Computed values

At the LDA level, Br2Mn (space group #12) ((001) in-plane biaxial strain of +1.6%) (remark: doubtful) shows a hole conductivity effective mass (directional harmonic mean) of 1.483 mₑ.
According to HSE06@PBE, As2Cl8S2Zn3 (space group #12) (P = 2 GPa) has a calculated Eg of 3.51 eV.